DFT results

With DFT-PBEsol, we obtain for Si_Pd–V_Pd defect complex in palladium monosilicide [Pnma] (remark: the same calculation in r2SCAN missed its lab check on diffusion in compounds) an effective energy of formation of the defect at 300 °C, stoichiometric crystal of 2.39 eV.

With DFT-PBEsol, we obtain for interstitial Al in IrAl [Pm-3m] (remark: not checked against measurements; pairs of vacancies form at almost no cost in this crystal) an effective energy of formation of the defect at 300 °C, stoichiometric crystal of 8.61 eV.

With DFT-PBEsol, we obtain for the Al vacancy on Al-terminated D022 Al3Hf(101) (ideal cut, lowest-energy termination) (remark: not checked against measurements) an effective formation energy at 300 °C relative to the stoichiometric bulk crystal of 0.25 eV.

Calculations on paired Re and Al vacancies in Re2Al [I4/mmm] with RPBE (remark: the same calculation in r2SCAN missed its lab check on diffusion in compounds) yield an effective energy of formation of the defect at 300 °C, stoichiometric crystal of 4.97 eV.

With DFT-PBEsol, we obtain for the scandium vacancy defect on the Sc-terminated (100) surface of Al2Sc (Strukturbericht C15) (most stable termination, unreconstructed) (remark: not checked against measurements; uses lower magnetic states in which it wasn't relaxed; this ideal face wouldn't be stable in equilibrium) an effective formation energy at 300 °C relative to the stoichiometric bulk crystal of -0.13 eV.

Calculations on Al_Pt–V_Pt defect complex in Pt2Al3 [P-3m1] with DFT-r2SCAN (remark: this method missed its lab check on diffusion in compounds) yield an effective energy of formation of the defect at 300 °C, stoichiometric crystal of 3.31 eV.

With DFT-r2SCAN, we obtain for the Ta adatom on CuAl2-structured Ta2Si(101) with mixed Si–Ta termination (most stable termination, unreconstructed) (remark: not checked against measurements; its lowest form is Ta on Si's site plus Si adatom; this ideal face wouldn't be stable in equilibrium) an effective formation energy at 300 °C relative to the stoichiometric bulk crystal of 0.31 eV.

With DFT-r2SCAN, we obtain for the Si vacancy on Si-terminated fluorite CoSi2(111) (most stable termination, unreconstructed) (remark: not checked against measurements; this ideal face wouldn't be stable in equilibrium) an effective formation energy at 300 °C relative to the stoichiometric bulk crystal of 1.35 eV.

Calculations on paired Co and Si vacancies in cobalt monosilicide [P2_13] with RPBE (remark: the same calculation in r2SCAN missed its lab check on diffusion in compounds) yield an effective energy of formation of the defect at 300 °C, stoichiometric crystal of 2.45 eV.

With DFT-r2SCAN, we obtain for the Al adatom on Al/Y-terminated D019 Al3Y(10-10) (ideal cut, lowest-energy termination) (remark: not checked against measurements) an effective formation energy at 300 °C relative to the stoichiometric bulk crystal of 0.19 eV.

Calculations on the Si adatom on Ni/Si-terminated fluorite NiSi2(331) (most stable termination, unreconstructed) with RPBE (remark: not checked against measurements; which defect holds an off-stoichiometry is unsure; this ideal face wouldn't be stable in equilibrium) yield an effective formation energy at 300 °C relative to the stoichiometric bulk crystal of 0.07 eV.

Calculations on Al_Lu–V_Lu defect complex in Al3Lu [Pm-3m] with RPBE (remark: the same calculation in r2SCAN missed its lab check on diffusion in compounds) yield an effective energy of formation of the defect at 300 °C, stoichiometric crystal of 2.45 eV.

Calculations on paired Al and Zr vacancies in zirconium trialuminide [I4/mmm] (Al3Zr-type structure) with DFT-PBEsol (remark: the same calculation in r2SCAN missed its lab check on diffusion in compounds) yield an effective energy of formation of the defect at 300 °C, stoichiometric crystal of 3.10 eV.

Calculations on atomic Ni adsorbed on an L1_2 Ni3Si(111) slab ending in a mixed Ni–Si layer (bulk-truncated surface) with DFT-PBEsol (remark: not checked against measurements; uses lower magnetic states in which it wasn't relaxed) yield an effective formation energy at 300 °C relative to the stoichiometric bulk crystal of 1.32 eV.

Calculations on Mo-Si divacancy in Mo3Si [Pm-3n] with DFT-PBEsol (remark: the same calculation in r2SCAN missed its lab check on diffusion in compounds) yield an effective energy of formation of the defect at 300 °C, stoichiometric crystal of 5.28 eV.

With DFT-r2SCAN, we obtain for Ir_ad on Si-terminated IrSi(011) (MnP prototype) (most stable termination, unreconstructed) (remark: not checked against measurements; the perfect crystal would probably distort at 0 K; uses lower magnetic states in which it wasn't relaxed; the crystal distorts easily, so it may depend on the cell; may not be converged with the cell's size) an effective formation energy at 300 °C relative to the stoichiometric bulk crystal of 1.13 eV.

Calculations on interstitial Si (Si_{i}) in rhodium silicide [Pnma] with DFT-PBEsol (remark: not checked against measurements) yield an effective energy of formation of the defect at 300 °C, stoichiometric crystal of 3.07 eV.

With DFT-r2SCAN, we obtain for the Ni vacancy on Al/Ni-terminated D513 Ni2Al3(01-11) (most stable termination, unreconstructed) (remark: not checked against measurements; this ideal face wouldn't be stable in equilibrium) an effective formation energy at 300 °C relative to the stoichiometric bulk crystal of 0.12 eV.

Calculations on the Ta vacancy on Si/Ta-terminated C40 TaSi2(11-20) (ideal cut, lowest-energy termination) with RPBE (remark: not checked against measurements; a lower form of the defect may exist; this ideal face wouldn't be stable in equilibrium) yield an effective formation energy at 300 °C relative to the stoichiometric bulk crystal of 0.09 eV.

Calculations on the Al monovacancy on the mixed Al–Li termination of L1_2-ordered Al3Li(111) (surface atoms displaced to the lowest-energy structure found in the as-cut cell) with DFT-r2SCAN (remark: not checked against measurements; its lowest form is Al vacancy plus Li on Al's site plus Al on Li's site; a lower form of the defect may exist; this form of the face wouldn't be stable in equilibrium) yield an effective formation energy at 300 °C relative to the stoichiometric bulk crystal of 0.23 eV.

Calculations on interstitial Ni (Ni_{i}) in nickel monoaluminide [Pm-3m] with DFT-PBEsol (remark: not checked against measurements) yield an effective energy of formation of the defect at 300 °C, stoichiometric crystal of 3.88 eV.

With DFT-r2SCAN, we obtain for paired Zr and Si vacancies in zirconium disilicide [Cmcm] (remark: this method missed its lab check on diffusion in compounds) an effective energy of formation of the defect at 300 °C, stoichiometric crystal of 2.42 eV.

With RPBE, we obtain for Y_ad on Si-terminated YSi(110) (CrB prototype) (most stable termination, unreconstructed) (remark: not checked against measurements; uses lower magnetic states in which it wasn't relaxed; this ideal face wouldn't be stable in equilibrium) an effective formation energy at 300 °C relative to the stoichiometric bulk crystal of 0.11 eV.

With DFT-PBEsol, we obtain for the Al adatom on Zr-terminated P6/mmm Zr4Al3(10-10) (ideal cut, lowest-energy termination) (remark: not checked against measurements) an effective formation energy at 300 °C relative to the stoichiometric bulk crystal of 0.70 eV.